DFT results

With PBE+D3, we obtain for Ge<sub>4</sub>N<sub>4</sub>OS (Cm) (+1% uniaxial strain parallel to [010]) a direction-averaged hole mass m<sub>h</sub> (harmonic mean) of 2.067 m_0.